DFT results

r2SCAN+rVV10 run on MgIn2Te4 (magnesium indium telluride) (P-42m, no. 111) finished: E_form = -0.6 eV per atom